Calculations on Ba2AgB2Se6 (C2/m) with vdW-DF2 yield a calculated band gap of 0.00 eV. With evGW0@r2SCAN, we obtain for SNF (P-421c) (at 3 GPa) a calculated band gap of 5.84 eV.